Computed values

| compound | case | method | remark | result |
|---|---|---|---|---|
| atomic C adsorbed on Al-terminated D023-ZrAl3(110) | - | optB88-vdW//rev-vdW-DF2 | the same calculation in rev-vdW-DF2 missed its lab check | ΔE_form (ref. CH4(g) and H2(g)) 1.88 eV |
| SiHBr2 adsorbed on Si-terminated Mo5Si3(110) | - | RPBE//rev-vdW-DF2 | the same calculation in rev-vdW-DF2 missed its lab check | reaction energy to form it from the gases HBr, SiH4 and H2 -2.24 eV |
| Ni(cyclo[C(CHCH3)CHCHCHCH])(EtCp) adsorbed on Al-terminated Ni2Al3(10-11) | - | optB88-vdW//rev-vdW-DF2 | the same calculation in rev-vdW-DF2 missed its lab check; some starts fell apart, so it may be short-lived | formation energy w.r.t. Ni(s) + CH4(g) + H2(g) 10.65 eV |
| SiH2CH3 adsorbed on the CH3-precovered Si-terminated CoSi2(111) surface (5.4 CH3/nm²) | lateral cell area: 1.12 nm² | RPBE//rev-vdW-DF2 | the same calculation in rev-vdW-DF2 missed its lab check on clean surfaces; the surface itself rearranges | reaction energy to form it from the gases CH4, SiH4 and H2 0.28 eV; shift in adsorption energy vs. the clean surface (positive if weaker) 0.26 eV |
| Cu(CF3C(O)CC(CF3)O)(hfac) adsorbed on Al/Cu-terminated η2-CuAl(001) (axes b < c < a) | hfac: hexafluoroacetylacetonate | optB88-vdW//rev-vdW-DF2 | the same calculation in rev-vdW-DF2 missed its lab check; some starts fell apart, so it may be short-lived | reaction energy of formation from solid copper and the gases H2O, CH4, HF and H2 14.22 eV |
| O vacancy near the amorphous La2O3/amorphous HfO2 interface | z = 5.4 Å into a-HfO2 (z = 0 at interface 1), bonding neighbors: 3 Hf, E_F = 0 at the a-La2O3 VBM, O2 molecules as chemical potential reference | HSE06 | one site in one model; the carrier is trapped on other atoms nearby; not checked against measurements | formation energy (q = -1) 10.42 eV |
| H adatom on Mo(321) precovered with 14.4 NH per nm² | lateral cell area: 1.11 nm² | optB88-vdW//rev-vdW-DF2 | the same calculation in rev-vdW-DF2 missed its lab check on clean surfaces; the search may have missed a lower arrangement of the layer | formation energy referenced to gas-phase H2 -0.74 eV; shift in adsorption energy vs. the clean surface (positive if weaker) 0.01 eV |
| SiH2Cl on Ni/Si-terminated NiSi(111) with 0.6 iPr-dad nm⁻² preadsorbed | 1.54 nm² cell, iPr-dad: 1,4-diisopropyl-1,4-diazabutadiene | optB88-vdW//rev-vdW-DF2 | the same calculation in rev-vdW-DF2 missed its lab check on clean surfaces | reaction energy to form it from the gases SiH4, HCl and H2 -1.92 eV |
| CH3C(O)CHC(CH2)O adsorbed on Si-terminated IrSi(011) (axes b < a < c) precovered with 2.5 OH per nm² | lateral cell area: 1.57 nm² | RPBE//rev-vdW-DF2 | the same calculation in rev-vdW-DF2 missed its lab check on clean surfaces | reaction energy to form it from the gases CH4, H2O and H2 5.99 eV; shift in adsorption energy vs. the clean surface (positive if weaker) 0.02 eV |
| interstitial Ga atom in the vicinity of the a-Al2O3/a-InGaZn4O7 interface | 0.2 Å into the amorphous Al2O3 from interface 1, bonded to 4 O at charge +3, bonded to 3 O + 2 Zn at charge +1, Fermi level at the VBM of amorphous InGaZn4O7, against α-Ga | HISS | one site in one model; not converged with the cell's size; a hybrid's energy for a metal is a doubtful reference; not checked against measurements | formation energy (q = +2) -4.48 eV |
| an O vacancy near the interface of amorphous Al2O3 on monolayer WSe2 | 2.5 Å into the amorphous Al2O3 from interface 2, at a site bonded to 3 Al, Fermi level at the VBM of monolayer WSe2, against O2 molecules | HISS | one site in one model; not converged with the cell's size; a lower structure may be missing; not checked against measurements | formation energy (q = +2) 5.30 eV |
| AlClI adsorbed on Al/Cu-terminated θ-CuAl2(101) | - | rev-vdW-DF2 | this method missed its lab check | ΔE_form (ref. Al(s), HCl(g), HI(g), H2(g)) -3.04 eV |
| Ir(cyclo[C(CH2CH2)CHCHCHCH]) adsorbed on Ir(100) | - | r²SCAN+rVV10//rev-vdW-DF2 | the same calculation in rev-vdW-DF2 missed its lab check; an adsorbate's ring lies on the surface, and has nearly left its metal | formation energy w.r.t. Ir(s) + CH4(g) + H2(g) 5.44 eV |
| SiH3/CH2CHCH2-covered δ-Ni2Si(100) (b < a < c, Ni-terminated, 2.9 CH2CHCH2/nm²) | lateral cell area: 1.05 nm² | r²SCAN+rVV10//rev-vdW-DF2 | the same calculation in rev-vdW-DF2 missed its lab check on clean surfaces; the layer rearranges into a higher form than its reference, and a lower one may exist | ΔE_form (ref. SiH4(g) and H2(g)) -1.31 eV; shift in adsorption energy vs. the clean surface (positive if weaker) 0.88 eV |
| As_Ga substitutional defect near the HfO2/GaAs(110) interface | 7.1 Å into the GaAs from interface 2, the lower (110) face of GaAs against HfO2, at a site bonded to 4 As, Fermi level at the VBM of GaAs, against grey As and α-Ga | HSE06 | one site in one model; a hybrid's energy for a metal is a doubtful reference; not checked against measurements | formation energy (q = +2) 1.48 eV; formation energy (q = +1) 1.86 eV; formation energy (q = 0) 2.61 eV; formation energy (q = -1) 4.17 eV; formation energy (q = -2) 5.52 eV |
| interstitial O atom in the vicinity of the a-HfO2/a-InGaZn4O7 interface | depth of 0.5 Å in amorphous InGaZn4O7 from interface 1, 2 O neighbor(s) in charge state +2, 2 Hf and 1 Zn neighbor(s) in charge state -2, E_F = E_VBM of a-InGaZn4O7, referenced to molecular O2 | HISS | one site in one model; its depth differs with its charge; not checked against measurements | formation energy (q = +2) -2.50 eV; formation energy (q = +1) -0.44 eV |
| interstitial O atom in the vicinity of the a-SiO2/a-InGaZnO4 interface | 1.8 Å into the amorphous SiO2 from interface 1, bonded to 2 Si at charge +2, bonded to 2 Si at charge -2, Fermi level at the VBM of amorphous InGaZnO4, against O2 molecules | r2SCAN | one site in one model; includes a wider rearrangement of the stack; the defect moves or rebonds away from this site; not converged with the cell's size; an unsure charge correction; its depth differs with its charge; not checked against measurements | formation energy (q = +2) 1.11 eV |
| interstitial O near the interface of amorphous HfO2 on monolayer MoS2 | 3.7 Å into the amorphous HfO2 from interface 2, bonded to 1 Hf + 1 O at charge +1, bonded to 3 Hf at charge -2, Fermi level at the VBM of monolayer MoS2, against O2 molecules | r²SCAN+rVV10 | one site in one model; its depth differs with its charge; not checked against measurements | formation energy (q = +1) 1.10 eV; formation energy (q = -2) 2.37 eV |
| interstitial O at the interfaces of SiO2 with both polar surfaces of 4H-SiC | 2.2 Å into the 4H-SiC from interface 2, the C face, (000-1), of 4H-SiC against SiO2, bonded to 3 Si at charge +2, bonded to 1 C + 2 Si at charge -2, Fermi level at the VBM of 4H-SiC, against O2 molecules | HSE06 | one site in one model; includes a wider rearrangement of the stack; involves a charge that breaks a bond of the interface's own; the defect moves or rebonds away from this site; its depth differs with its charge; not checked against measurements | formation energy (q = +1) -1.91 eV |
| interstitial O near the interface of SiO2 on Si0.5Ge0.5(001) strained to Si | 0.3 Å into the amorphous SiO2 from interface 1, bonded to 2 Si at charge 0, bonded to 2 Si at charge -2, Fermi level at the VBM of Si0.5Ge0.5, against O2 molecules | HISS | one site in one model; not checked against measurements | formation energy (q = 0) -4.04 eV |
| Si_Hf defect near the interface between amorphous HfO2 and the amorphous In3GaZn2O8 beneath it | 0.2 Å into the amorphous In3GaZn2O8 from interface 1, at a site bonded to 6 O, Fermi level at the VBM of amorphous In3GaZn2O8, against Si and hcp Hf | HSE06 | one site in one model; a hybrid's energy for a metal is a doubtful reference; not checked against measurements | formation energy (q = +1) 2.21 eV |
| CF on the (0001) surface of ruthenium precovered with 5.9 iodine atoms per nm² | lateral cell area: 1.02 nm² | RPBE//rev-vdW-DF2 | the same calculation in rev-vdW-DF2 missed its lab check on clean surfaces | reaction energy to form it from the gases CH4, HF and H2 2.17 eV; shift in adsorption energy vs. the clean surface (positive if weaker) 0.59 eV |
| V_N defect in the interface region of SiO2 on GaN(1-100) | 6.2 Å into the GaN from interface 1, at a site bonded to 4 Ga, Fermi level at the VBM of GaN, against N2 molecules | r2SCAN | one site in one model; not checked against measurements | formation energy (q = +3) 2.06 eV; formation energy (q = +2) 1.96 eV; formation energy (q = +1) 1.85 eV; formation energy (q = 0) 4.12 eV; formation energy (q = -1) 6.62 eV |
| interstitial H near the interface of GeO2 on Ge(110) | 4.8 Å into the amorphous GeO2 from interface 2, bonded to 1 O at charge +1, bonded to 1 O at charge -1, Fermi level at the VBM of Ge, against H2 molecules | HSE06 | one site in one model; the H stays a proton, with its electrons on the stack's own atoms; its depth differs with its charge; not checked against measurements | formation energy (q = -1) 1.69 eV |